Simulation summary

crystal, symmetry, theory, remark, result, measured
zirconium trichloride, P3₁12, r2SCAN+rVV10, -, net spin moment 0.00 μB per atom, -
scandium arsenate, P2/c, r²SCAN, -, mass per unit volume 4.93 g/cm3; E_compound − E_competing phases 84 meV per atom, -
Mn1 Ni1 O2, Fd3̄m, r²SCAN, -, mass per unit volume 6.18 g/cm3; E_compound − E_competing phases 75 meV per atom; cohesive energy of the solid 4.93 eV/atom, -
F6 Li1 Mn2 Na1, Pc, r²SCAN, -, largest site-resolved magnetic moment 4.20 Bohr magnetons; spontaneous magnetization 0.00 T; ferromagnetic stabilization energy relative to the lowest competing magnetic order -29.8 meV per magnetic atom, -
Li2 Np1 O3, Cmmm, r²SCAN, -, largest site-resolved magnetic moment 2.59 Bohr magnetons; spontaneous magnetization 0.00 T; ferromagnetic stabilization energy relative to the lowest competing magnetic order -2 meV per magnetic atom, -
Fe2BeGe2, Pnma, r²SCAN, -, B0 121 GPa, -
Bi1 Li1 O2, C2/c, r2SCAN+rVV10, -, formation enthalpy -1.57 eV/atom, -
Co1 Ge2 Mn2 Ni1, Pmc2₁, r²SCAN, -, net spin moment 1.42 μB per atom, -
Br3 Cs1 K2, Cmcm, r2SCAN+rVV10, -, calculated Eg 4.52 eV, -
MgGeP2, Pna21, "r2SCAN+rVV10, under hydrostatic pressure", -, bulk modulus from hydrostatic compression 72 GPa, -
Ba3 O3 Si1, Cmce, r²SCAN, -, formation enthalpy -2.51 eV/atom, -
Ca1 Ir1 P1, P2₁3, r²SCAN, -, net spin moment 0.00 μB per atom, -
Al1 Ga1 Th1, P6̄m2, r²SCAN, -, G 69 GPa; E-modulus 168 GPa, -
Ag2 O2 Sr1, I4₁/amd, r2SCAN+rVV10, -, net spin moment 0.00 μB per atom, -
arsenic(III) oxide, Fdd2, r2SCAN+rVV10, -, mass per unit volume 3.74 g/cm3; E_compound − E_competing phases 24 meV per atom; cohesive energy of the solid 4.21 eV/atom, "As2O3 (arsenolite, Fd-3m): density 3.87 g/cm³ (298 K, X-ray density); As2O3 (phase not stated): cohesive energy 4.16 eV per atom (heats of formation)"
Cs2 Mg1 S1 Te1, Ima2, HSEsol, -, calculated smallest valence-to-conduction band separation at the same k-point 3.39 eV; mass per unit volume 3.91 g/cm3; E_compound − E_competing phases 44 meV per atom, -
Ca2 I1 O3 Ru1, Cmcm, r2SCAN+rVV10, -, mass per unit volume 5.33 g/cm3; E_compound − E_competing phases 122 meV per atom; cohesive energy of the solid 5.13 eV/atom, -
Hf4 Ir3 Os1, Im3̄m, r²SCAN, -, net spin moment 0.00 μB per atom, -
Ag1 Al1 Si1 Te4, I4̄, HSE06, -, calculated Eg 1.91 eV, -
uranium dibismuthide, P4/nmm, r²SCAN, -, largest site-resolved magnetic moment 2.53 Bohr magnetons; spontaneous magnetization 0.00 T; modulus of the electron spin polarization P(EF) 0.0 %; ferromagnetic stabilization energy relative to the lowest competing magnetic order -42 meV per magnetic atom, "ordered moment 2.1 μB (Cu2Sb type, for U, neutron diffraction)"
Tm2Te3, Fddd, HSE06, 4f levels left out, calculated smallest valence-to-conduction band separation at the same k-point 1.10 eV, -
Ga3 Sr2, Cmcm, the RPA on formation and cohesion (on PBEsol's orbitals), -, RPA energy of formation ΔEf -0.49 eV/atom; RPA cohesive energy 2.68 eV/atom, -
CsK2Na2, I4/mmm, r²SCAN, -, calculated Eg 0.00 eV, -
Cs1 Cu2 I3, Cmcm, r2SCAN+rVV10, -, mass per unit volume 5.19 g/cm3; E_compound − E_competing phases 10 meV per atom; cohesive energy of the solid 2.96 eV/atom, density 5.01 g/cm³ (single crystal)